low-density non-crystalline InGaZnO4 (mass density 4.75 g/cm³), Ga atom (with a share of the trapped electrons; neighbours O at 1.83, 1.93 and 2.04 Å; nearest metal In at 2.81 Å; 1.52 Å from the defect) at an O vacancy (charge 0; the missing O was bonded to 1 In and 2 Ga; nearest metals Ga at 1.5 Å, In at 1.9 Å, Ga at 2.7 Å, Zn at 3.2 Å and Zn at 3.3 Å) / r2SCAN (remark: a learned potential made the glass) / increase in s-electron count within the atomic sphere relative to the same atom without the defect: 0.10
amorphous In-Ga-Zn oxide (In:Ga:Zn = 10:1:1), In atom (with a share of the trapped electrons; neighbours O at 2.08, 2.13, 2.20 and 2.24 Å; nearest metal Zn at 2.85 Å; 2.09 Å from the defect) at an O vacancy (charge 0; the missing O was bonded to 3 In; nearest metals In at 2.0 Å, In at 2.1 Å, In at 2.3 Å, In at 2.9 Å and Zn at 3.2 Å) / r2SCAN (remark: a learned potential made the glass; it may ionize in a larger cell) / increase in s-electron count within the atomic sphere relative to the same atom without the defect: 0.07
a-In-Ga-O (cation ratio In:Ga = 1:5), In atom (with a share of the trapped electrons; neighbours O at 2.09, 2.12 and 2.19 Å; nearest metal Ga at 2.48 Å; 2.64 Å from the defect) at interstitial H (charge -1; as a hydroxyl; nearest metals Ga at 2.3 Å, Ga at 2.4 Å, In at 2.6 Å, Ga at 2.8 Å and Ga at 3.0 Å) / r2SCAN (remark: a learned potential made the glass; metals trap two of the electrons, and in HSE06 such forms are almost never as stable as charge +1) / increase in s-electron count within the atomic sphere relative to the same atom without the defect: 0.19
a-In-Ga-O (cation ratio In:Ga = 3:1), In atom (with a share of the trapped electrons; neighbours O at 2.12, 2.14, 2.16 and 2.27 Å; nearest metal In at 2.86 Å; 4.28 Å from the defect) at interstitial H (charge -1; as a hydroxyl; nearest metals Ga at 2.4 Å, Ga at 2.5 Å, In at 2.7 Å, Ga at 2.8 Å and In at 3.0 Å) / r2SCAN (remark: a learned potential made the glass; it may ionize in a larger cell; metals trap two of the electrons, and in HSE06 such forms are almost never as stable as charge +1; includes a lasting rearrangement of the glass) / increase in s-electron count within the atomic sphere relative to the same atom without the defect: 0.08
In-Ga-Zn oxide (amorphous, 4:2:3 metal atomic ratio), In atom (with a share of the trapped electrons; neighbours O at 2.09, 2.27 and 2.37 Å; nearest metal Zn at 2.74 Å; 2.63 Å from the defect) at interstitial H (charge -1; as a hydroxyl; nearest metals Zn at 2.5 Å, Zn at 2.5 Å, In at 2.6 Å, In at 2.9 Å and In at 3.0 Å) / r2SCAN (remark: a learned potential made the glass; it may ionize in a larger cell; metals trap two of the electrons, and in HSE06 such forms are almost never as stable as charge +1) / increase in s-electron count within the atomic sphere relative to the same atom without the defect: 0.25
In-Ga-Zn oxide (amorphous, 5:1:3 metal atomic ratio), In atom (with a share of the trapped electrons; neighbours O at 2.15, 2.26, 2.29, 2.38 and 2.65 Å; nearest metal In at 3.04 Å; 4.92 Å from the defect) at an O vacancy holding one H (charge -1; as H on metal; the missing O was bonded to 3 In and 1 Zn; nearest metals In at 1.7 Å, Zn at 2.1 Å, In at 2.5 Å, In at 2.6 Å and In at 3.4 Å) / r2SCAN (remark: a learned potential made the glass; it may ionize in a larger cell; metals trap two of the electrons, and in HSE06 such forms are almost never as stable as charge +1) / increase in s-electron count within the atomic sphere relative to the same atom without the defect: 0.15
amorphous form of Ga2O3, Ga atom (with a share of the trapped electrons; neighbours O at 1.90, 1.94, 2.07 and 2.34 Å; nearest metal Ga at 2.46 Å; 1.66 Å from the defect) at an O vacancy (charge 0; the missing O was bonded to 3 Ga; nearest metals Ga at 1.1 Å, Ga at 1.7 Å, Ga at 2.6 Å, Ga at 3.1 Å and Ga at 3.5 Å) / r2SCAN (remark: a learned potential made the glass) / increase in s-electron count within the atomic sphere relative to the same atom without the defect: 0.12
In-Ga-Zn oxide (amorphous, 3:1:2 metal atomic ratio), Ga atom (with a share of the trapped electrons; neighbours O at 1.85, 1.88 and 1.91 Å; nearest metal Zn at 2.72 Å; 1.71 Å from the defect) at an O vacancy (charge 0; the missing O was bonded to 1 In, 1 Ga and 2 Zn; nearest metals Ga at 1.7 Å, Zn at 1.8 Å, Zn at 1.9 Å, In at 2.6 Å and Ga at 3.3 Å) / r2SCAN (remark: a learned potential made the glass) / increase in s-electron count within the atomic sphere relative to the same atom without the defect: 0.07
In-Ga-Zn oxide (amorphous, 2:1:1 metal atomic ratio), Ga atom (with a share of the trapped electrons; neighbours O at 1.89, 2.01 and 2.06 Å; nearest metal Ga at 2.63 Å; 1.43 Å from the defect) at an O vacancy (charge 0; the missing O was bonded to 2 Ga and 1 Zn; nearest metals Ga at 1.4 Å, Ga at 1.5 Å, Zn at 2.1 Å, Ga at 2.8 Å and Ga at 3.7 Å) / r2SCAN (remark: a learned potential made the glass) / increase in s-electron count within the atomic sphere relative to the same atom without the defect: 0.08
amorphous In-Ga-Zn oxide (In:Ga:Zn = 1:4:1), In atom (with a share of the trapped electrons; neighbours O at 2.03, 2.21, 2.52 and 2.55 Å; nearest metal Ga at 2.59 Å; 2.82 Å from the defect) at an O vacancy holding one H (charge -1; as H on metal; the missing O was bonded to 3 Ga; nearest metals Ga at 1.8 Å, Ga at 2.0 Å, Ga at 2.3 Å, In at 2.8 Å and Ga at 2.9 Å) / r2SCAN (remark: a learned potential made the glass; metals trap two of the electrons, and in HSE06 such forms are almost never as stable as charge +1; includes a lasting rearrangement of the glass) / increase in s-electron count within the atomic sphere relative to the same atom without the defect: 0.23
a-Ga-Zn-O (cation ratio Ga:Zn = 1:2), Ga atom (with a share of the trapped electrons; neighbours O at 1.90, 1.92 and 1.94 Å; nearest metal Ga at 2.55 Å; 2.93 Å from the defect) at interstitial H (charge -1; as a hydroxyl; nearest metals Zn at 2.5 Å, Zn at 2.7 Å, Zn at 2.8 Å, Ga at 2.9 Å and Ga at 3.0 Å) / r2SCAN (remark: a learned potential made the glass; it may ionize in a larger cell; metals trap two of the electrons, and in HSE06 such forms are almost never as stable as charge +1) / increase in s-electron count within the atomic sphere relative to the same atom without the defect: 0.14
amorphous In-Ga-Zn oxide (In:Ga:Zn = 4:1:1), In atom (with a share of the trapped electrons; neighbours O at 2.09, 2.18, 2.25 and 2.35 Å; nearest metal In at 2.94 Å; 1.82 Å from the defect) at an O vacancy (charge 0; the missing O was bonded to 2 In and 1 Ga; nearest metals In at 1.6 Å, In at 1.8 Å, Ga at 2.8 Å, In at 3.2 Å and In at 3.9 Å) / r2SCAN (remark: a learned potential made the glass; includes a lasting rearrangement of the glass) / increase in s-electron count within the atomic sphere relative to the same atom without the defect: 0.08
In-Ga-Zn oxide (amorphous, 2:1:2 metal atomic ratio), Zn atom (with a share of the trapped electrons; neighbours O at 1.94, 2.01 and 2.03 Å; nearest metal In at 2.53 Å; 4.33 Å from the defect) at interstitial H (charge -1; as a hydroxyl; nearest metals Zn at 2.6 Å, In at 2.7 Å, In at 2.7 Å, Zn at 2.9 Å and In at 2.9 Å) / r2SCAN (remark: a learned potential made the glass; it may ionize in a larger cell; metals trap two of the electrons, and in HSE06 such forms are almost never as stable as charge +1) / increase in s-electron count within the atomic sphere relative to the same atom without the defect: 0.08
amorphous In-Ga oxide (In:Ga = 1:1), In atom (with a share of the trapped electrons; neighbours O at 2.12, 2.32, 2.37, 2.42 and 2.51 Å; nearest metal In at 2.93 Å; 1.87 Å from the defect) at an O vacancy holding one H (charge -1; as H on metal; the missing O was bonded to 3 In; nearest metals In at 1.7 Å, In at 1.9 Å, In at 2.4 Å, Ga at 3.4 Å and In at 3.4 Å) / r2SCAN (remark: a learned potential made the glass; metals trap two of the electrons, and in HSE06 such forms are almost never as stable as charge +1) / increase in s-electron count within the atomic sphere relative to the same atom without the defect: 0.15
amorphous In-Ga oxide (In:Ga = 1:2), Ga atom (with a share of the trapped electrons; neighbours O at 1.86, 1.87 and 1.90 Å; nearest metal Ga at 2.42 Å; 2.09 Å from the defect) at an O vacancy (charge 0; the missing O was bonded to 4 Ga; nearest metals Ga at 1.8 Å, Ga at 2.1 Å, Ga at 2.3 Å, Ga at 2.3 Å and Ga at 3.2 Å) / r2SCAN (remark: a learned potential made the glass) / increase in s-electron count within the atomic sphere relative to the same atom without the defect: 0.06
amorphous In-Ga-Zn oxide (In:Ga:Zn = 1:1:2), In atom (with a share of the trapped electrons; neighbours O at 2.16, 2.17, 2.19, 2.20 and 2.61 Å; nearest metal In at 2.96 Å; 3.96 Å from the defect) at an O vacancy holding one H (charge -1; as H on metal; the missing O was bonded to 1 In, 1 Ga and 2 Zn; nearest metals Zn at 1.9 Å, Zn at 1.9 Å, In at 2.5 Å, Ga at 2.9 Å and In at 3.4 Å) / r2SCAN (remark: a learned potential made the glass; it may ionize in a larger cell; metals trap two of the electrons, and in HSE06 such forms are almost never as stable as charge +1; includes a lasting rearrangement of the glass) / increase in s-electron count within the atomic sphere relative to the same atom without the defect: 0.05
amorphous form of In2O3, In atom (with a share of the trapped electrons; neighbours O at 2.12, 2.16, 2.21, 2.35 and 2.63 Å; nearest metal In at 3.11 Å; 2.0 Å from the defect) at an O vacancy (charge 0; the missing O was bonded to 4 In; nearest metals In at 2.0 Å, In at 2.0 Å, In at 2.4 Å, In at 2.7 Å and In at 4.0 Å) / r2SCAN (remark: a learned potential made the glass; it may ionize in a larger cell) / increase in s-electron count within the atomic sphere relative to the same atom without the defect: 0.08
In-Ga-Zn oxide (amorphous, 1:3:6 metal atomic ratio), Ga atom (with a share of the trapped electrons; neighbours O at 1.79, 1.85, 1.87 and 1.93 Å; nearest metal In at 3.05 Å; 2.28 Å from the defect) at an O vacancy (charge 0; the missing O was bonded to 2 In, 1 Ga and 1 Zn; nearest metals Zn at 1.8 Å, In at 1.8 Å, Ga at 2.3 Å, In at 2.6 Å and Zn at 3.3 Å) / r2SCAN (remark: a learned potential made the glass; it may ionize in a larger cell) / increase in s-electron count within the atomic sphere relative to the same atom without the defect: 0.05
amorphous In-Zn oxide (In:Zn = 1:5), Zn atom (with a share of the trapped electrons; neighbours O at 1.91, 1.98 and 2.00 Å; nearest metal Zn at 2.46 Å; 4.1 Å from the defect) at interstitial H (charge -1; as a hydroxyl; nearest metals Zn at 2.4 Å, Zn at 2.5 Å, Zn at 2.5 Å, Zn at 2.5 Å and Zn at 2.6 Å) / r2SCAN (remark: a learned potential made the glass; it may ionize in a larger cell; metals trap two of the electrons, and in HSE06 such forms are almost never as stable as charge +1) / increase in s-electron count within the atomic sphere relative to the same atom without the defect: 0.06
In-Ga-Zn oxide (amorphous, 3:2:1 metal atomic ratio), In atom (with a share of the trapped electrons; neighbours O at 2.03, 2.22, 2.24 and 2.27 Å; nearest metal Ga at 2.69 Å; 1.77 Å from the defect) at an O vacancy (charge 0; the missing O was bonded to 3 In and 1 Ga; nearest metals Ga at 1.4 Å, In at 1.8 Å, In at 2.3 Å, In at 2.9 Å and Ga at 3.7 Å) / r2SCAN (remark: a learned potential made the glass; the structure isn't a minimum in HSE06) / increase in s-electron count within the atomic sphere relative to the same atom without the defect: 0.09
In-Ga-Zn oxide (amorphous, 1:3:2 metal atomic ratio), Ga atom (with a share of the trapped electrons; neighbours O at 1.88, 1.90 and 1.98 Å; nearest metal Ga at 2.57 Å; 1.41 Å from the defect) at an O vacancy (charge 0; the missing O was bonded to 3 Ga; nearest metals Ga at 1.4 Å, Ga at 1.7 Å, Ga at 1.9 Å, Zn at 3.5 Å and Zn at 3.5 Å) / r2SCAN (remark: a learned potential made the glass) / increase in s-electron count within the atomic sphere relative to the same atom without the defect: 0.09
amorphous In-Ga-Zn oxide (In:Ga:Zn = 1:2:1), Ga atom (with a share of the trapped electrons; neighbours O at 1.84, 1.86 and 1.89 Å; nearest metal In at 2.67 Å; 4.7 Å from the defect) at interstitial H (charge -1; as a hydroxyl; nearest metals Ga at 2.4 Å, In at 2.5 Å, Ga at 3.0 Å, In at 3.3 Å and Ga at 3.3 Å) / r2SCAN (remark: a learned potential made the glass; metals trap two of the electrons, and in HSE06 such forms are almost never as stable as charge +1; includes a lasting rearrangement of the glass) / increase in s-electron count within the atomic sphere relative to the same atom without the defect: 0.06